First-principles data

Compound  Space group  Case  Functional  Electron work function [eV]
trigonal HfTaNb  #156  (11-20) surface, 9.4 Å film  PBEsol  4.64